Computed values

At the transition-state theory on rev-vdW-DF2//r²SCAN+rVV10 level, the reaction O-H* + SiMe(NMe2)3 → O-SiMe(NMe2)2* + HNMe2 (first ligand exchange) on a-SiO2 at a surface coverage of 4.1 OH/nm² (1.45 nm² cell) (remark: r2SCAN+rVV10 missed its lab check on barriers; one patch of a glass that a learned potential made) shows a base-10 logarithm of the forward reaction rate constant (s⁻¹) from the adsorbed complex at 100 °C of 1.1, a base-10 logarithm of the forward reaction rate constant (s⁻¹) from the adsorbed complex at 200 °C of 3.6, a base-10 logarithm of the forward reaction rate constant (s⁻¹) from the adsorbed complex at 300 °C of 5.2 and a base-10 logarithm of the forward reaction rate constant (s⁻¹) from the adsorbed complex at 400 °C of 6.4.
At the transition-state theory on HSE06-D3(BJ)//r²SCAN+rVV10 with a ωB97M-V cluster correction level, the reaction N-H* + ZnMe2 → N-ZnMe* + CH4 (first ligand exchange) on β-Si3N4(0001) functionalized with 6.0 NH2 and 6.0 NH per square nanometer (1.50 nm² cell) (remark: r2SCAN+rVV10 missed its lab check on barriers) shows a base-10 logarithm of the forward reaction rate constant (s⁻¹) from the adsorbed complex at 300 °C of 0.2 and a base-10 logarithm of the forward reaction rate constant (s⁻¹) from the adsorbed complex at 400 °C of 2.0.